* Zr$_2$GeSiO$_8$ (space group I$\bar{4}$), neutral O self-interstitial, cell size N$_{atoms}$ = 24: PBE0@PBE theoretical largest spacing between adjacent energy levels near the Fermi level 6.844 eV, theoretical highest occupied to lowest unoccupied eigenvalue gap 6.844 eV
* CaHgOS (space group P6$_3$mc), with +1.6% equibiaxial strain parallel to (0001) in the ordered crystal's frame: HSE06+D3(BJ) theoretical largest spacing between adjacent energy levels near the Fermi level 1.857 eV, theoretical highest occupied to lowest unoccupied eigenvalue gap 1.857 eV